Calculated properties

With r2SCAN meta-GGA, we obtain for Ca2PtZn3Ga4 (P-4m2) an average Bader charge of Ca of 1.41 e, an average Bader charge of Pt of -1.28 e, an average Bader charge of Zn of -0.26 e and an average Bader charge of Ga of -0.19 e.

Calculations on Ba2Mg15In2 (R-3m) with r2SCAN meta-GGA yield an average Bader charge of Ba of 1.06 e and an average Bader charge of In of -1.65 e.

With r2SCAN meta-GGA, we obtain for Y2NiAlSi (Imm2) an average Bader charge of Y of 1.55 e, an average Bader charge of Ni of -1.56 e, an average Bader charge of Al of 0.41 e and an average Bader charge of Si of -1.95 e.

With r2SCAN+rVV10, we obtain for Rb2Ba3Br8 (C2/m) an average Bader charge of Rb of 0.87 e, an average Bader charge of Ba of 1.56 e and an average Bader charge of Br of -0.80 e.

Calculations on MgSnSe2 (R-3m) with r2SCAN meta-GGA yield an average Bader charge of Mg of 1.67 e, an average Bader charge of Sn of 0.97 e and an average Bader charge of Se of -1.32 e.

Calculations on Ac2NiNpO8 (P-1) with r2SCAN+U yield an average Bader charge of Ni of 1.29 e, an average Bader charge of Ac of 2.34 e, an average Bader charge of Np of 2.95 e and an average Bader charge of O of -1.11 e.

With r2SCAN meta-GGA, we obtain for MnHfN2 (I4_1/amd) an average Bader charge of Mn of 1.32 e, an average Bader charge of Hf of 2.37 e and an average Bader charge of N of -1.85 e.

Calculations on BaV2Cl6 (P-31m) with r2SCAN+U+rVV10 yield an average Bader charge of Ba of 1.65 e, an average Bader charge of V of 1.45 e and an average Bader charge of Cl of -0.76 e.

Calculations on Ta5GaAlSn (Fmmm) with r2SCAN meta-GGA yield an average Bader charge of Ta of 0.42 e, an average Bader charge of Ga of -0.96 e, an average Bader charge of Al of -0.17 e and an average Bader charge of Sn of -0.95 e.

Calculations on SrYMg2Ni8 (R3m) with r2SCAN meta-GGA yield an average Bader charge of Sr of 1.12 e, an average Bader charge of Y of 1.54 e, an average Bader charge of Mg of 1.53 e and an average Bader charge of Ni of -0.71 e.

Calculations on Zr2FePt3Si4 (P-4m2) with r2SCAN meta-GGA yield an average Bader charge of Zr of 1.73 e, an average Bader charge of Fe of -0.04 e, an average Bader charge of Pt of -2.17 e and an average Bader charge of Si of 0.77 e.

With r2SCAN+rVV10, we obtain for K3InP2 (Ibam) an average Bader charge of K of 0.75 e, an average Bader charge of In of 0.76 e and an average Bader charge of P of -1.51 e.

Calculations on Y3InB (Pm-3m) with r2SCAN meta-GGA yield an average Bader charge of Y of 1.54 e, an average Bader charge of In of -2.24 e and an average Bader charge of B of -2.37 e.

With r2SCAN meta-GGA, we obtain for Ta4NiP (P4/mcc) an average Bader charge of Ta of 0.70 e, an average Bader charge of Ni of -1.30 e and an average Bader charge of P of -1.49 e.

With r2SCAN+rVV10, we obtain for In2GaAlTe4 (C2) an average Bader charge of In of 0.53 e, an average Bader charge of Ga of 0.66 e, an average Bader charge of Al of 1.93 e and an average Bader charge of Te of -0.91 e.

With r2SCAN+rVV10, we obtain for PbSnPoSe (R3m) an average Bader charge of Pb of 0.78 e, an average Bader charge of Sn of 0.72 e, an average Bader charge of Po of -0.60 e and an average Bader charge of Se of -0.90 e.

Calculations on SrNiSn (C2/m) with r2SCAN meta-GGA yield an average Bader charge of Sr of 1.35 e, an average Bader charge of Ni of -0.66 e and an average Bader charge of Sn of -0.69 e.

Calculations on ScTaMn4 (R3m) with r2SCAN meta-GGA yield an average Bader charge of Sc of 1.48 e, an average Bader charge of Ta of 0.37 e and an average Bader charge of Mn of -0.46 e.

With r2SCAN meta-GGA, we obtain for Hf3Pd2PtAl3 (P-6) an average Bader charge of Hf of 1.68 e, an average Bader charge of Pd of -2.81 e, an average Bader charge of Pt of -3.09 e and an average Bader charge of Al of 1.22 e.

Calculations on C13H17NO4 (P-1) with r2SCAN+rVV10 yield an average Bader charge of C of 0.37 e, an average Bader charge of H of 0.08 e, an average Bader charge of O of -1.21 e and an average Bader charge of N of -1.29 e.

With r2SCAN meta-GGA, we obtain for SrCaPtAu (F-43m) an average Bader charge of Sr of 1.34 e, an average Bader charge of Ca of 1.39 e, an average Bader charge of Pt of -1.56 e and an average Bader charge of Au of -1.17 e.

Calculations on Ti2CrPd (P4/mmm) with r2SCAN meta-GGA yield an average Bader charge of Ti of 1.14 e, an average Bader charge of Cr of -0.90 e and an average Bader charge of Pd of -1.38 e.

Calculations on Na10EuSn12 (I-43m) with r2SCAN meta-GGA yield an average Bader charge of Na of 0.81 e, an average Bader charge of Eu of 1.21 e and an average Bader charge of Sn of -0.78 e.

Calculations on Rb2HgU3Se8 (P1) with r2SCAN+rVV10 yield an average Bader charge of Rb of 0.82 e, an average Bader charge of Hg of -0.02 e, an average Bader charge of U of 1.99 e and an average Bader charge of Se of -0.95 e.

With r2SCAN+rVV10, we obtain for C10H10AgF6N4PS (P2_12_12) an average Bader charge of Ag of 0.63 e, an average Bader charge of C of 0.44 e, an average Bader charge of P of 4.00 e, an average Bader charge of N of -1.30 e, an average Bader charge of H of 0.11 e and an average Bader charge of S of 0.06 e.

With r2SCAN meta-GGA, we obtain for AgInGaBi (F-43m) an average Bader charge of Ag of -0.15 e, an average Bader charge of In of 0.24 e, an average Bader charge of Ga of -0.01 e and an average Bader charge of Bi of -0.08 e.

With r2SCAN+rVV10, we obtain for C4H10Cl4O2W (Cc) an average Bader charge of W of 2.15 e, an average Bader charge of H of 0.08 e, an average Bader charge of C of 0.39 e, an average Bader charge of O of -1.12 e and an average Bader charge of Cl of -0.58 e.

Calculations on Na3InBr4 (P2/c) with r2SCAN+rVV10 yield an average Bader charge of Na of 0.88 e, an average Bader charge of In of 0.71 e and an average Bader charge of Br of -0.83 e.

Calculations on CaPtAg (Cmcm) with r2SCAN meta-GGA yield an average Bader charge of Ca of 1.39 e, an average Bader charge of Pt of -1.22 e and an average Bader charge of Ag of -0.18 e.

Calculations on La4SiO8 (Pnma) with r2SCAN meta-GGA yield an average Bader charge of La of 2.14 e, an average Bader charge of Si of 3.28 e and an average Bader charge of O of -1.48 e.

With r2SCAN meta-GGA, we obtain for Au2CuAl (C2/m) an average Bader charge of Au of -1.04 e, an average Bader charge of Cu of 0.19 e and an average Bader charge of Al of 1.88 e.

With r2SCAN meta-GGA, we obtain for LiClO4·H2O (C2/c) an average Bader charge of Li of 0.92 e, an average Bader charge of H of 0.62 e, an average Bader charge of Cl of 3.39 e and an average Bader charge of O of -1.11 e.